Computed values

Within r2SCAN+rVV10, the reaction Ru(tmm)(CO)3 → Ru(tmm)(CO)2* + CO* (Ru(tmm)(CO)3 = tricarbonyl(trimethylenemethane)ruthenium) at a full inhibitor layer of diethyl sulfide (bound by Et2S → C2H5S* + C2H5*; 2.5 per nm²) on Ru (0001), bare (in-plane cell area 1.57 nm²) (remark: not checked against measurements; the inhibitors move aside, over an unknown barrier; the top may be a constrained point on the way into the layer) is found to have a ΔE‡ relative to the separated reactants of 0.39 eV and an inhibitor-induced shift in transition-state energy (inhibited minus uninhibited surface, each at its best site) of 4.33 eV.
The reaction MoCl5 → MoCl4* + Cl* at a full inhibitor layer of benzoic acid (bound by PhCOOH → C7H5O2* + ½ H2; 2.0 per nm²), less one molecule per cell, on W (110), bare (in-plane cell area 1.48 nm²) was studied in rev-vdW-DF2//r2SCAN+rVV10 (remark: not checked against measurements; from a constrained structure, not a true saddle), where its ΔE‡ relative to the separated reactants equals -6.42 eV and its inhibitor-induced shift in transition-state energy (inhibited minus uninhibited surface, each at its best site) equals -0.28 eV.
The reaction MoCl5 → MoCl5* (between the inhibitors) at a full inhibitor layer of butanethiol (bound by BuSH → C4H9S* + ½ H2; 5.9 per nm²), less one molecule per cell, on Cu (100), bare (in-plane cell area 1.01 nm²) was studied in rev-vdW-DF2//r2SCAN+rVV10 (remark: not checked against measurements; the inhibitors move aside, over an unknown barrier; the reference layer relaxed to a lower form; the top may be a constrained point on the way into the layer), where its ΔE‡ relative to the separated reactants equals -0.97 eV.
The reaction O-[C3H9Si]* + Ir(MeCp)(chd) → O-Ir(chd)* + [C3H9Si]MeCp (Ir(MeCp)(chd) = (1,3-cyclohexadiene)(methylcyclopentadienyl)iridium) at a full inhibitor layer of (dimethylamino)trimethylsilane (bound by SiMe3(NMe2) + H* → SiC3H9* + C2H7N; 2.8 per nm²) on amorphous SiO2 with 4.1×10¹⁴ OH/cm² (in-plane cell area 1.45 nm²) was studied in ωB97M-V//r2SCAN+rVV10 (remark: not checked against measurements; from a constrained structure, not a true saddle; one patch of a glass that a learned potential made; the slab has a lower form), where its ΔE‡ relative to the separated reactants equals 3.74 eV and its energy barrier with respect to the adsorbed state equals 4.50 eV.